Computed values

r²SCAN+rVV10 gives CY<sub>3</sub> in C2/m, no. 12 a net magnetic moment μ of 0.27 μ_B/atom.
DFT (r2SCAN) gives GaMnNi<sub>2</sub> in I4/mmm, no. 139 a largest local moment of 3.62 μB, a magnetisation μ<sub>0M</sub> of 1.15 T, a magnitude of the spin polarisation P at the Fermi energy of 2 % and a FM stabilisation energy against the most favourable competing order of 60 meV per magnetic atom. In experiments on GaMnNi2 (Heusler, Fm-3m), the saturation magnetisation is 0.603 T (290 K). In experiments on GaMnNi2 (L2_1 austenite, Fm-3m), the ordered moment is 3.84 μB (for Mn, neutron diffraction).
DD-r²SCANH with spin-orbit coupling gives La3ONS2 in C2/m a calculated E<sub>g</sub> of 3.39 eV.
DFT (r2SCAN) gives t-BaF<sub>4</sub>Sn a net magnetic moment μ of 0.00 μ_B/atom.
DFT (r2SCAN) predicts that C<sub>2</sub>HfSc in R-3m, no. 166 has a 300 K resistivity of 8-nm-wide square nanowires calculated with the r²SCAN functional of 19.7 μΩ cm.
DFT (r2SCAN) predicts that Li3SnSb3Te7 in R3 has a calculated E<sub>g</sub> of 0.64 eV.
DFT (r2SCAN) predicts that CsPd3B in P6/mmm has a mean atomic volume of 21.8 Å^3/atom.
hybrid DFT (HSE06) predicts that Ge2TeI2 in R-3m has a calculated minimum direct band gap of 1.64 eV.
PBE against the same mixture gives H<sub>3</sub>TaV in Cmme, no. 67 (compare: mixture) a formation energy from competing phases (GGA-PBE) of 63 meV atom⁻¹.
r²SCAN+D4 gives C<sub>2</sub>HgN<sub>2</sub>S<sub>2</sub> in C2/m, no. 12 a net magnetic moment μ of 0.00 μ_B/atom.
r²SCAN+rVV10 gives H<sub>6</sub>IrLiRb<sub>2</sub> in Fm-3m, no. 225 a formation energy from the elements of -0.40 eV atom⁻¹.
r²SCAN+rVV10 gives Br<sub>2</sub>Sb in I4/mcm, no. 140 a net magnetic moment μ of 0.00 μ_B/atom.